Computed values

chromium–tellurium neutral-atom pair in isolation, lowest-energy state found, μ > 0 for Te(δ+) polarity
functional: scalar-relativistic r²SCAN
dipole moment (0.3 Å apart): 2.01 D
dipole moment (0.35 Å apart): 1.88 D
dipole moment (0.4 Å apart): 0.09 D
dipole moment (0.45 Å apart): -0.87 D
dipole moment (0.5 Å apart): -1.09 D
dipole moment (0.6 Å apart): -0.71 D

gas-phase reaction Al(MeCp)(CH3)2 → Al(CH3)2 + MeCp
functional: a collision-limit estimate on CCSD(T)//PBE0-D3(BJ) with Lindemann falloff
remark: not checked against measurements
log10 of an upper bound on the rate constant in s⁻¹ (300 °C, in 100 Pa of N2): -10.1

(101) surface of α-cristobalite SiO₂ with 4.9 Q³ silanols/nm², band of the antisymmetric C-H stretch of CH3 bonded to N (the lower in wavenumber of 2 such; 2 modes per cell) at the reacting site after the step O-H* + SiMe2(NMe2)2 → O-SiMe2(NMe2)* + HNMe2, 1.6 nm² supercell
functional: rev-vdW-DF2
remark: such values missed their lab check in r2SCAN+rVV10; the product may have lower forms
harmonic wavenumber (intensity-weighted mean): 2958 cm-1

gas-phase reaction Al(MeCp)Cl2 → AlHCl2 + cyclo[C(CH2)CHCHCHCH]
functional: transition-state theory on ωB97M(2)//PBE0-D3(BJ) with Lindemann falloff
remark: the same calculation in ωB97M-V missed its lab check on main-group rates; a bond opens before this saddle, over an unknown barrier
log10 of an upper bound on the rate constant in s⁻¹ (300 °C, in 100 Pa of N2): -7.0

CCN adsorbed on Si-terminated CoSi2(111)
functional: r²SCAN+rVV10//rev-vdW-DF2
remark: the same calculation in rev-vdW-DF2 missed its lab check
formation energy (against CH4(g), NH3(g) and H2(g)): 5.04 eV

gas-phase electron-impact dissociative ionization TaOI + e⁻ → I⁺ + TaO + 2e⁻
functional: ωB97M-V//ωB97X-D3(BJ)
remark: not checked against measurements; includes a large, rough spin-orbit shift; a ground state's spin is unsure
thermochemical threshold energy at 0 K: 13.06 eV

argon–titanium neutral-atom pair in isolation, lowest-energy state found, with respect to the isolated atoms
functional: scalar-relativistic Hartree-Fock
remark: not checked against measurements
interaction energy (0.2 Å apart): 7693.1 eV
interaction energy (0.25 Å apart): 4947.5 eV
interaction energy (0.3 Å apart): 3262.5 eV
interaction energy (0.35 Å apart): 2232.9 eV
interaction energy (0.4 Å apart): 1588.1 eV
interaction energy (0.45 Å apart): 1159.2 eV

Ga₂O₃ model cluster Ga(OH)₂(H₂O)-OGa(OH)₂(H₂O) at the second transition state of its gallium–oxygen bond scission by HCl in aqueous medium, 3 further explicit waters, etchant at 1 mol/L, its parts already together, a path on which the metal first binds the new group; at this point: Ga-O breaks
functional: B3LYP-D4/C-PCM
Ga-O distance (bond to the leaving group): 2.685 Å
magnitude of the imaginary frequency: 91 cm-1

β-Si3N4 (P63/m), Mg on Si's site next to a vacancy of N, charge 0, spin 1/2, on the N site with 3 Si at a mean 1.73 Å, about Cs symmetry, nucleus: Si with 4 N at 1.72 to 1.76 Å, 4.75 Å from the atom with the most spin, mean of 2 alike
functional: PBEsol on HSE06 geometries
remark: this charge is never the stable one
net spin on the atom (in its Voronoi cell): 0.004 electrons

thermal ALD of Mo on Mo(110) from MoF6, then NH3, doses: 10 Pa for 2 s then 100 Pa for 10 s, with 5 s purges
functional: a mean-field microkinetic model on RPBE//rev-vdW-DF2 (worse than guessing on published processes)
remark: this model missed its lab check; no growth of Mo, with solid MoF3 favoured; that may be false, as this functional puts deposition too far uphill
net Mo growth per cycle (300 °C): 0.00 atoms/nm²

intact N₂ molecule in the interstitial space of amorphous In–Ga–Zn oxide (In/Ga/Zn = 2/1/3), site beside a cavity, molecular N₂ when q = 0, no metal–N bond at either end, n-type limit with E_F at the CBM, vs. N₂ gas
functional: DD-PBE0
remark: a learned potential made the glass; not checked against measurements; without dispersion; one site in one model
formation energy (charge 0): 0.89 eV

LaNiSn (Pnma), r²SCAN geometry, b < c < a setting
functional: DFT-HSE06
ballistic conductance per area (across the (111) plane): 0.332 ×10¹⁵ S/m²

protonolysis reaction SiHCl₃(g) + N₂H₄(g) → SiHCl₂NHNH₂(g) + HCl(g)
functional: PW6B95-D3(BJ)//ωB97X-D3(BJ)
reaction enthalpy at 298 K: 20.5 kJ/mol

gaseous SiF, name: fluorosilylidyne radical
functional: binary-encounter-Bethe (BEB) theory on Hartree-Fock orbitals with an ωB97M-V threshold
remark: not checked against measurements
electron energy at the peak of the ionization cross section: 66 eV

Si2N2O (Cmc21), Cr on Si's site, in its lowest form at each charge
functional: DFT-HSE06
remark: the supercell may bias an open shell's anisotropy; not checked against measurements
transition level above the valence band top at a hydrostatic volume change of -1.5% (-1/-2): 5.130 eV
transition level above the valence band top at a hydrostatic volume change of +1.5% (-1/-2): 4.996 eV
transition level above the valence band top at -2% biaxial strain in the (001) plane (-1/-2): 5.241 eV
transition level above the valence band top at +2% biaxial strain in the (001) plane (-1/-2): 4.900 eV
transition level above the valence band top at -1% strain under uniaxial stress along [100] (-1/-2): 5.093 eV
transition level above the valence band top at +1% strain under uniaxial stress along [100] (-1/-2): 5.029 eV

copper (Fm-3m), [100] tensile deformation with full transverse and shear relaxation
functional: DFT-PBEsol
remark: the same calculation in r2SCAN missed its lab check; in r2SCAN an instability sets in before the peak
ideal tensile strength (first peak of the true stress): 29.4 GPa

the reactant complex of the gas-phase oxidative addition Mo(CO)5 + HI → MoHI(CO)5, singlet
functional: ωB97X-D3(BJ)
I-H distance (bond that the reaction breaks): 1.61 Å
I-H Mayer bond order (bond that the reaction breaks): 0.95
Mo-I distance (bond that the reaction forms): 2.80 Å
Mo-I Mayer bond order (bond that the reaction forms): 0.52
Mo-H distance (bond that the reaction forms): 3.54 Å
Mo-H Mayer bond order (bond that the reaction forms): 0.00

InGaZnO4 (P2/m), interstitial O, Ga and Zn ordered in rows, charge +1, C1 but nearly Cs symmetry, local vibrational mode: the only one, mainly a stretch of O-O
functional: DFT-r2SCAN
remark: its lab check passed, but had no case like this; a nearby empty level may soften the modes too much
harmonic wavenumber: 1070 cm-1
harmonic wavenumber (¹⁸O in place of ¹⁶O at the defect's O): 1040 cm-1
harmonic wavenumber (¹⁸O in place of ¹⁶O at an O 1.34 Å from the defect's O): 1041 cm-1

CH2CHCHCH2 adsorbed on Rh(211)
functional: rev-vdW-DF2
zero-point energy change on adsorption: 0.02 eV
net Bader charge on the adsorbate: -0.15 e
work function change on adsorption (one adsorbate per 1.07 nm²): -0.61 eV
highest harmonic wavenumber of the adsorbate: 3076 cm-1

polar orthorhombic (Pca21) Hf0.5Zr0.5O2 with Al on 12.5% of the cation sites and compensating vacancies on 3.12% of the O sites, (001) film at 0% biaxial strain, one quasi-random Hf14Zr14Al4O62 cell, single domain, axis 1 the long one and 3 along the polarization as counted from fluorite
functional: DFT-PBEsol
remark: not checked against measurements; the polar phase is strongly distorted; a more distorted form of the stress-free polar phase is lower; linear only in small strains
elastic constant C44: 71 GPa
elastic constant C55: 29 GPa
elastic constant C66: 59 GPa

an isolated pair of neutral Zr and Sb atoms, lowest electronic state found, head-on collision, by centre-of-mass energy
functional: scalar-relativistic MP2
remark: not checked against measurements; less sure, as one determinant describes the pair poorly
distance of closest approach (at 3 eV): 1.951 Å
distance of closest approach (at 10 eV): 1.777 Å

the gas-phase reaction Ti(CH3CH(CH3)O)4 → Ti(CH3CH(CH2)O)(CH3CH(CH3)O)2 + CH3CH(CH3)OH
functional: transition-state theory on PBE0-D3(BJ) with Lindemann falloff
remark: the same calculation in ωB97M-V missed its lab check on main-group rates; the saddle lies below the separated products
log10 of the rate constant in s⁻¹ (300 °C, in 100 Pa of N2): -5.7

gas-phase ligand exchange Ta((CH3)3CN)(N(CH3)2)3 + AlH3 → TaH((CH3)3CN)(N(CH3)2)2 + AlH2(N(CH3)2)
functional: ωB97M-V//ωB97X-D3(BJ)
remark: not checked against measurements
transition-state enthalpy at 298 K (relative to the separated reactants, singlet path, step 2 of 2): -117.8 kJ/mol

gas-phase reaction AuMe3(OH2) → AuMe3 + H2O
functional: r²SCAN-D4//PBE0-D3(BJ)
remark: this method missed its lab check
bond dissociation enthalpy at 298 K: 66.2 kJ/mol